First-principles data

| Compound | Symmetry | System | Theory | Remark | Result |
|---|---|---|---|---|---|
| anatase titania | I41/amd | Zn_Ti, net spin 2 μB at charge +2 and 1 μB at charge +1 | DD-r²SCAN | the same atoms are lower as another defect; the host also self-traps holes; from an extrapolated curve; such barriers missed their lab check, and real ones can be far lower | height of the crossing point above the initial-state minimum in the configuration coordinate diagram, hole capture at q = +1 0.05 eV; nonradiative hole capture barrier in the Marcus approximation, charge state +1 before capture 0.06 eV |
| CH3OH(a) → CH3(a) + OH(a) on fluorine-precovered ruthenium (0001) at 11.8 F nm⁻² | - | 1.02 nm² cell | rev-vdW-DF2 | this method missed its lab check on clean surfaces' barriers | activation energy from the adsorbed reactant 2.45 eV; E_a of the reverse step, with the products adsorbed apart as the reference 1.36 eV; TS energy vs. gas-phase reactant 1.02 eV; transition-state destabilization relative to the clean surface, both energies referenced to the gas (positive = less stable) 0.09 eV |
| amorphous GeSe2 | - | one HCl molecule | transition-state theory on r²SCAN+rVV10 | not checked against measurements; a learned potential made the glass; uncertain by an order of magnitude or more; a real film may be far more permeable; in some cells the gas only turns or shifts at the saddle, or the barrier is only a lower bound for its path, or a lower path may be missing, or the top is approximate, as no saddle converged, or one of the path's saddles is unconfirmed, so the barrier may be too low | common logarithm of the infinite-dilution permeability in mol m⁻¹ s⁻¹ Pa⁻¹ at T = 200 °C (median of 5 supercells) -20.8; common logarithm of the infinite-dilution permeability in mol m⁻¹ s⁻¹ Pa⁻¹ at T = 400 °C (median of 5 supercells) -19.1 |
| RhAl | Pm-3m | Ir migration by the vacancy mechanism, on Rh's site, paired with a vacancy of Rh | RPBE on r²SCAN geometries | not checked against measurements | binding energy of the solute–vacancy pair (positive values mean binding) 0.09 eV |
| In-Ga-Zn oxide (amorphous, 3:1:2 metal atomic ratio) | - | In atom (bonded to 6 O; 2.78 Å from the defect) at an O vacancy holding two H (charge +2; as one H on metal and a hydroxyl; the missing O was bonded to 4 In; nearest metals In at 2.1 Å, In at 2.3 Å, In at 2.3 Å, In at 2.6 Å and Ga at 3.5 Å) | HSE06 on r²SCAN geometries | such values missed their lab check, which had only other elements; a learned potential made the glass | C_Q(¹¹⁵In) -367 MHz |
| ordered AlSb0.125As0.875 | F-43m | Ru_i, an ordered alloy | r²SCAN | - | Bader charge of the Ru atom in charge state +2 -0.40 e; Bader charge of the Ru atom in charge state +1 -0.56 e; Bader charge of the Ru atom in charge state 0 -0.71 e |
| baddeleyite (zirconium oxide) | - | C_O–Si_Zr pair, charge +3, spin 1/2, on the O site with 3 Zr at a mean 2.09 Å, about C1 symmetry | DD-PBE0 on HSE06 geometries | - | summed spin population Σρ(C) 0.54 electrons; summed spin population Σρ(O) 0.30 electrons; summed spin population Σρ(Si) 0.02 electrons; summed spin population Σρ(Zr) 0.14 electrons |
| clean InP(110) slab | - | surface In atom (bonded to 3 P, and to Si of the adsorbate; 0.2 Å below the adsorbate-free surface's top heavy atom) beside the adsorbed product of the step Si2Cl6 → SiCl3* + SiCl3* (SiCl3 = trichlorosilyl), coverage 0.68 per nm² | r²SCAN ΔSCF on r²SCAN+rVV10 geometries | its lab check passed, but had no case like this; its calibration, in a metal, may not carry over; the product may have lower forms | In 3d5/2 binding energy (referenced to the vacuum level of the adsorbate-free surface, calibrated to one measured line) 449.29 eV |
| one B atom on a free-standing h-BN monolayer with a single-hexagon pore (six atoms removed), each of the 6 pore-edge atoms saturated by one H | - | where it lands | rev-vdW-DF2 on r²SCAN+rVV10 geometries | - | total m_spin 1 Bohr magnetons |
| LaNiO3(001)/Pca2_1-Hf0.5Zr0.5O2(001)/LaNiO3(001) heterostructure in short circuit with LaO electrode termination at both interfaces | - | 8 cation planes thick, ordered alloy, cubic perovskite LaNiO3 strained to fit the film, abrupt single-domain model, polarization counted from cubic fluorite | PBEsol in Quantum ESPRESSO on r²SCAN+rVV10 geometries | the same calculation in HSE06 missed its lab check; the electrode is strained by up to 6.2%; an electrode reconstructed | electron barrier height for polarization directed away from the interface 2.70 eV; electron Schottky barrier height with polarization pointing toward the interface 2.35 eV; hole barrier height for polarization directed away from the interface 1.32 eV; p-type SBH (polarization into the interface) 1.67 eV |
| Te-doped Si3Ge (P-4m2, 3.12% of Ge sites substituted, 3.8×10²⁰ cm⁻³) | - | ordered alloy, periodic array of neutral dopants, at the undoped r2SCAN lattice, no spin-orbit coupling | TASK on r²SCAN geometries | the same calculation in HSE06 missed its lab check; the sampled k-points may miss some valleys | optical effective mass of the undoped host with the same number of electrons added in a jellium background 0.430 m₀; intraband plasma frequency of the pure host at equal electron doping with a homogeneous neutralizing background 1.55 eV |
| polar orthorhombic (Pca21) HfO2 with Y on 6.25% of the cation sites and Nb on 6.25% of the cation sites | - | (001) film at -2% biaxial strain, one quasi-random Hf28Y2Nb2O64 cell, uniform polarization reversal through the tetragonal structure | LDA | not checked against measurements | ferroelectric switching energy barrier 61.5 meV per formula unit; energy offset of the reversed-polarization state from the starting state, without dopant migration -3.6 meV per formula unit; P_sp (half the switching charge along c) 61.7 μC cm⁻² |
| a-GaZnO (Ga:Zn = 5:1) | - | Zn atom (bonded to 4 O and 1 H; to 6 O without the defect; 2.23 Å from the defect) at an O vacancy holding one H (charge -1; as H on metal; the missing O was bonded to 3 Ga and 1 Zn; nearest metals Ga at 1.6 Å, Ga at 1.7 Å, Ga at 2.3 Å, Zn at 2.6 Å and Ga at 3.4 Å) | HSE06 on r²SCAN geometries | such values missed their lab check; a learned potential made the glass; metals trap two of the electrons | C_Q (e²qQ/h) of ⁶⁷Zn 20.9 MHz |
| aqueous-phase reaction B(H3SiO4)(OH)2 + H2O → B(H3SiO4)(OH)3⁻ + H⁺ | - | ligand, in any protonation state: silicate | ωB97M-V/SMD//B3LYP-D4 with 12 explicit outer waters plus a DLPNO-CCSD(T) correction found without them | the same calculation in ωB97M-V/SMD missed its lab check; the method's mean absolute error on like measurements is 1.9 log units | ionisation constant pKa at 25 °C 7.6 |
| α-cristobalite SiO2(101) with a single-silanol density of 4.9 nm⁻² | - | band of the rock of CH3 bonded to N (mixed with the antisymmetric N-C stretch of CH3 bonded to N; the lower in wavenumber of 2 such; 10 modes per cell) at the reacting site after the step Al-O-H* + Hf(NMe2)4 → Al-O-Hf(NMe2)3* + HNMe2 (earlier: AlMe3 monomer binds at O-H and loses Me as CH4, then H2O replaces the grafted group's Me with OH, releasing CH4 (twice)), 1.6 nm² cell | r²SCAN+rVV10 | such values missed their lab check in r2SCAN+rVV10; the product may have lower forms | lower end of the band's harmonic frequency range 1064 cm^-1; highest harmonic frequency in the band 1151 cm^-1 |
| Zn on Ta's site in amorphous Ta39Al14N47 | - | mean over sites | RPBE on r²SCAN geometries | not checked against measurements; a learned potential made the glass; only 2 sites gave a value; sites were chosen for an easy hop of the host's atom | solute–vacancy binding energy for an adjacent Ta vacancy (positive = attraction) -0.03 eV; vacancy-mediated migration barrier into an adjacent Ta vacancy 0.26 eV; activation energy of the vacancy hop relative to that of Ta itself (difference in barriers minus vacancy binding) -1.67 eV |
| N(CH3)2 adsorbed on the Al-terminated Al3Ti(110) surface pre-covered by 11.4 C nm⁻² | - | 1.4 nm² cell | RPBE//rev-vdW-DF2 | the same calculation in rev-vdW-DF2 missed its lab check on clean surfaces; the surface itself rearranges; an adsorbed state may be short-lived; may include a further rebuilding of the surface | formation energy E_f with respect to gaseous CH4, NH3 and H2 0.67 eV; adsorption energy difference from the bare surface (positive if weaker) -1.11 eV |
| In-Ga-Zn oxide (amorphous, 3:2:1 metal atomic ratio) | - | O atom (bonded to 3 In and 1 Ga at 1.96 to 2.25 Å), defect-free, quenched sample 4 | LAK on r²SCAN geometries | such values missed their lab check; a learned potential made the glass | ¹⁷O quadrupole coupling constant (C_Q) 3.73 MHz |
| beryllia | P63mc | wurtzite structure, in tension along [10-10], other stresses relaxed | r²SCAN | - | E_strain at tensile strain ε = 13.2% 124.6 meV/atom; E_strain at tensile strain ε = 14.1% 138.9 meV/atom; E_strain at tensile strain ε = 14.6% 145.9 meV/atom; E_strain at tensile strain ε = 14.8% 149.3 meV/atom; E_strain at tensile strain ε = 15% 152.8 meV/atom |
| boron nitride | - | primary B recoil, hexagonal BN structure, bonded to 3 N, 192-atom cell at 0 K, at r2SCAN+rVV10's lattice, kicked along [0.37 -1 0.63 0.62], 58° from pointing at a bonded neighbour, on a line that passes 0.6 Å from the N atom 4.1 Å ahead, one trajectory after a recoil of 39.1 eV | r²SCAN molecular dynamics | - | displacement of the primary knock-on atom from its lattice site at 22.89 fs 3.64 Å; displacement of the primary knock-on atom from its lattice site at 35.22 fs 3.89 Å; displacement of the primary knock-on atom from its lattice site at 51.01 fs 4.30 Å; displacement of the primary knock-on atom from its lattice site at 77.38 fs 5.26 Å; displacement of the primary knock-on atom from its lattice site at 114.76 fs 5.48 Å; displacement of the primary knock-on atom from its lattice site at 171.68 fs 5.41 Å |
| CdTe (F-43m) with Cu on 6.25% of the Cd sites (9.0×10²⁰ cm⁻³) | - | periodic array of neutral dopants, at the undoped r2SCAN+rVV10 lattice, no spin-orbit coupling | r²SCAN | the same calculation in HSE06 missed its lab check | calculated change in E_g on adding as many holes to the undoped host in jellium 0.028 eV; increase in the optical gap ΔE_g,opt (undoped host, equal hole density in jellium) 0.413 eV; hole optical effective mass (undoped host, same hole concentration, jellium background) 0.644 m₀; ħω_p (unscreened, undoped host with jellium background, equal hole density) 1.39 eV |
| SiCl3I* → SiCl3* + I* on Co/Si-terminated CoSi2(110) | - | - | harmonic transition-state theory on optB88-vdW//rev-vdW-DF2 | the same calculation in rev-vdW-DF2 missed its lab check on barriers | log10(k_f/s⁻¹) at 200 °C 8.9; log10(k_f/s⁻¹) at 300 °C 9.5; log10(k_f/s⁻¹) at 400 °C 10.0; log10 of the backward rate constant in site⁻¹ s⁻¹ at 300 °C and unit coverages -1.0; log₁₀ of the surface reaction probability per collision from the gas phase at 300 °C -0.8 |
| a-GaZnO (Ga:Zn = 1:1) | - | Zn atom (neighbours O at 1.95, 1.95 and 2.04 Å; H at 1.58 Å; nearest metal Ga at 2.71 Å; 1.58 Å from the defect) at an O vacancy holding one H (charge 0; as H on metal; the missing O was bonded to 1 Ga and 3 Zn; nearest metals Zn at 1.8 Å, Ga at 1.9 Å, Zn at 1.9 Å, Zn at 2.0 Å and Zn at 3.7 Å) | LAK on r²SCAN geometries | a learned potential made the glass; it may ionize in a larger cell; this form is never the stable one in HSE06 | s contribution to the local spin moment in the PAW sphere 0.011 electrons; atomic p spin population (PAW sphere) 0.012 electrons; d-projected spin population within the atomic PAW sphere 0.005 electrons |
| reactant complex of the gas-phase abstraction Rh(EtCp)(cod) + CH3 → Rh(cyclo[C(CHCH3)CHCHCHCH])(cod) + CH4 | - | doublet; cod: 1,5-cyclooctadiene | r²SCAN-D4//ωB97X-D3(BJ) | not checked against measurements | enthalpy minus the summed enthalpies of the isolated reactants, all at 298 K -2.3 kJ mol⁻¹ |
| indium gallium zinc oxide | P2/m | N_O–Zn_Ga pair, with its cations ordered, on the O site with 2 Ga + 2 Zn neighbours at a mean 1.99 Å, net spin 2 μB at charge +2 and 1 μB at charge +1, in a metastable form at charge +1 | HSE06 | one charge is never the lowest (negative U) | configuration-coordinate difference ΔQ between the q = +2 and q = +1 equilibrium geometries 3.33 amu^½ Å; largest atomic displacement between the +2 and +1 charge states 0.21 Å |
| zinc telluride | - | As_Te, charge -1, no free-carrier scattering | HSE06 (partly with r²SCAN force constants) + T-matrix and Boltzmann transport | the same calculation in r2SCAN missed its lab check on dopants that give free carriers; the defect's scattering is probably a little low | defect density required to reduce the lattice thermal conductivity by 10% at 300 K 9.6e+19 cm⁻³ |
| amorphous Ga2O3 | - | Ga atom (bonded to 5 O; to 6 O without the defect; 2.38 Å from the defect) at interstitial H (charge +1; as a hydroxyl; nearest metals Ga at 2.3 Å, Ga at 2.4 Å, Ga at 2.4 Å, Ga at 2.5 Å and Ga at 2.9 Å) | r²SCAN | not checked against measurements; a learned potential made the glass; without the cell's charged background, about 0.2 eV higher per unit of positive charge; with the core hole its sign may differ | initial-state ΔBE(Ga 1s) vs. the Ga mean in the defect-free film 0.19 eV; initial-state contribution to the Ga 1s binding energy shift, referenced to the same atom with no defect present 0.51 eV |
| breaking of the silicon-silicon bond in Si(SiH3)2(OH)-SiH3 (a molecular model of silicon) by the OH⁻ ion in water | - | 6 further explicit waters, etchant at 1 mol/L, associative path | r²SCAN-D4/SMD//B3LYP-D4 | this method missed its lab check | ΔG‡(25 °C, largest rise from reactants or any earlier minimum) 58.0 kJ mol⁻¹; lg(k/s⁻¹) per bond from Eyring theory at 25 °C and c(etchant) = 1 mol/L 2.6 |
| a single Mg adatom at an A step (with a square microfacet) of Os(0001) | - | - | transition-state theory on PBEsol with r²SCAN+rVV10's prefactor | the same calculation in r2SCAN+rVV10 missed its lab check on barriers | hopping rate per path for step descent at 25 °C 8.8e+09 s⁻¹; hopping rate per path for step descent at 100 °C 2.7e+10 s⁻¹; hopping rate per path for step descent at 250 °C 1e+11 s⁻¹ |
| bare (111)-oriented nickel surface | - | ordered monolayer of the thiol C12H23F3S (R-SH → RS* + ½ H2, R = 12,12,12-trifluorododecyl) | rev-vdW-DF2 | not checked against measurements; a small difference, which magnifies errors | reaction energy per additional molecule as coverage goes from 3.21 to 3.85 nm⁻² (negative if favourable) -2.1 eV; reaction energy per additional molecule as coverage goes from 3.85 to 4.81 nm⁻² (negative if favourable) -2.7 eV |
| gaseous AlEt2Cl | - | name: chlorodiethylaluminium | G0W0@ωB97X-D3(BJ)//ωB97X-D3(BJ) | not checked against measurements | binding energy of occupied level 2 counted down from the HOMO, degenerate levels counted once 11.1 eV; binding energy of occupied level 3 counted down from the HOMO, degenerate levels counted once 11.8 eV; binding energy of occupied level 4 counted down from the HOMO, degenerate levels counted once 12.6 eV; binding energy of occupied level 5 counted down from the HOMO, degenerate levels counted once 12.9 eV; binding energy of occupied level 6 counted down from the HOMO, degenerate levels counted once 13.3 eV; binding energy of occupied level 7 counted down from the HOMO, degenerate levels counted once 13.5 eV |
| aluminum-substituted rock-salt MgO with 2 Mg vacancies, 4 Al for Mg per 16 formula units | - | lowest arrangement found, stress-free, space group C2/m, pseudocubic axes a ≤ b ≤ c | PBEsol on r²SCAN+rVV10 geometries | not checked against measurements | average Born effective charge of O along the a axis -1.96 e; site-averaged b-axis Born effective charge of oxygen -1.92 e; avg. O Born effective charge (BEC, cc component) -1.93 e |